Formula & Symmetry & Case & Method & Remark & Result & measured \\
\hline
CaS$_{4}$Y$_{2}$ & Pnma & V$_\text{Y}$ defect, Wyck. 4c, x/a = 0.39, y/b = 0.25, z/c = 0.92 & HSE & - & charge-state transition level (-/3-) referenced to the VBM 1.17 eV; charge-state transition level (-/3-) under the CBM 1.29 eV & - \\
CuAlBr$_{4}$ (copper(I) tetrabromoaluminate) & P-42c & Al$_\text{Cu}$ defect & r2SCAN+rVV10 with HSE06 band edges & further charges may be stable & charge-state transition level (2+/0) referenced to the VBM 1.62 eV; charge-state transition level (2+/0) under the CBM 2.36 eV & - \\
ullmannite-type IrSbSe & - & V$_\text{Sb}$ defect & r2SCAN with HSE06 band edges & further charges may be stable & charge-state transition level (2+/+) referenced to the VBM 0.17 eV; charge-state transition level (2+/+) under the CBM 1.74 eV; charge-state transition level (+/0) referenced to the VBM 0.73 eV; charge-state transition level (+/0) under the CBM 1.17 eV; charge-state transition level (0/-) referenced to the VBM 1.03 eV; charge-state transition level (0/-) under the CBM 0.87 eV & - \\
Ba$_{2}$S$_{4}$Ti & P2$_{1}$/m & P$_\text{S}$ defect, Wyckoff position 2e at (0.63, 0.25, 0.95) & r2SCAN+rVV10 with HSE06 band edges & - & charge-state transition level (3+/+) referenced to the VBM 0.65 eV; charge-state transition level (3+/+) under the CBM 2.66 eV; charge-state transition level (+/-) referenced to the VBM 1.52 eV; charge-state transition level (+/-) under the CBM 1.78 eV & - \\
24R-silicon carbide & - & Al$_\text{C}$ defect, Wyckoff site 3a, x = 0, y = 0, z = 0.24 & HSE & further charges may be stable & charge-state transition level (0/-) referenced to the VBM 2.16 eV; charge-state transition level (0/-) under the CBM 0.45 eV & SiC (4H, P63mc): defect level above the valence band 200 meV (for Al, shallow acceptor), defect level above the valence band 195 meV (for Al, acceptor) \\
I$_{3}$O$_{9}$Tl$_{2}$ & P-1 & F$_\text{O}$ defect, 2i site at (0.32, 0.84, 0.33) & HSE & further charges may be stable & charge-state transition level (+/-) referenced to the VBM 2.26 eV; charge-state transition level (+/-) under the CBM 0.70 eV & - \\
ordered Hf$_{0.5}$Zr$_{0.5}$O$_{2}$ & Pc & Ti$_\text{Hf}$–La$_\text{Hf}$ center, chemically ordered alloy & r²SCAN & - & charge-state transition level (0/-) referenced to the VBM 0.21 eV; charge-state transition level (-/2-) referenced to the VBM 3.56 eV; charge-state transition level (2-/3-) referenced to the VBM 4.34 eV & - \\
Be2C & Fm-3m & Be vacancy & HSE & - & charge-state transition level (0/-) referenced to the VBM 0.05 eV; charge-state transition level (0/-) under the CBM 1.86 eV; charge-state transition level (-/2-) referenced to the VBM 0.19 eV; charge-state transition level (-/2-) under the CBM 1.72 eV & - \\